Simulation summary

1. ScCl3 [R-3]: HSE06 computed least direct gap 5.36 eV
2. Ga2Fe2S5 [P-3m1], element: Fe: PBEsol+U+V mean U by linear response 6.55 eV, mean V to the ligands by linear response 0.45 eV, d share of the valence-band top by PBEsol+U+V 11 %
3. BeYCsSe3 [Cmcm]: r2SCAN+rVV10 formation energy -1.7 eV per atom
4. RuLaGe [P4/nmm]: r2SCAN density 7.80 g/cm³, energy above competing phases -23 meV/atom, cohesive energy 5.45 eV/atom, states at Fermi level 0.81 per eV per atom
5. zircon-type LuPO4 [I41/amd]: r2SCAN electronic permittivity by r2SCAN 3.17
6. Ba2AgAuPb6 [Amm2]: r2SCAN magnetic moment 0.0 μB per atom
7. NbSr3Sb3O [Pnma]: r2SCAN+rVV10 volume 32 Å³ per atom
8. ZrScP [Pnma]: r2SCAN formation energy -1.2 eV per atom